DFT results

Within r2SCAN+rVV10, single-layer ZrSe₂ on a MoSi₂(110) electrode is found to have a work of adhesion W_adh for rigid separation of 0.904 J/m², an interface distance d of 2.71 Å, a contact work function of 4.10 eV and a change in E_vac after adding the 2D layer of 0.970 eV.
Within r2SCAN+rVV10, single-layer SnO on a TiTe₂ electrode is found to have a work of adhesion W_adh for rigid separation of 0.228 J/m², an interface distance d of 3.74 Å, a contact work function of 5.02 eV and a change in E_vac after adding the 2D layer of -0.241 eV.
Within r2SCAN+rVV10, single-layer antimonene on a Cu(100) electrode is found to have a work of adhesion W_adh for rigid separation of 1.27 J/m², an interface distance d of 2.32 Å, a contact work function of 4.67 eV and a change in E_vac after adding the 2D layer of -0.403 eV.
single-layer WSSe (Se side down) on a ZrN(100) electrode was studied in r2SCAN+rVV10, where its work of adhesion W_adh for rigid separation equals 0.875 J/m², its interface distance d equals 3.05 Å, its contact work function equals 2.16 eV and its change in E_vac after adding the 2D layer equals 2.16 eV.
Within r2SCAN+rVV10, monolayer GaS on Mg(0001) is found to have a work of adhesion W_adh for rigid separation of 0.204 J/m², an interface distance d of 3.64 Å, a contact work function of 3.91 eV and a change in E_vac after adding the 2D layer of 0.0689 eV.
monolayer PtSe2 on Td-WTe2 was studied in r2SCAN+rVV10, where its work of adhesion W_adh for rigid separation equals 0.257 J/m², its interface distance d equals 3.41 Å, its contact work function equals 4.69 eV and its change in E_vac after adding the 2D layer equals 0.200 eV.
single-layer WSi₂N₄ on an Al(111) electrode was studied in r2SCAN+rVV10, where its work of adhesion W_adh for rigid separation equals 0.323 J/m², its interface distance d equals 3.53 Å, its contact work function equals 4.13 eV and its change in E_vac after adding the 2D layer equals -0.473 eV.
Within r2SCAN+rVV10, single-layer MoTe₂ on a Ru(101̄1) electrode is found to have a work of adhesion W_adh for rigid separation of 1.76 J/m², an interface distance d of 2.29 Å, a contact work function of 5.06 eV and a change in E_vac after adding the 2D layer of -0.657 eV.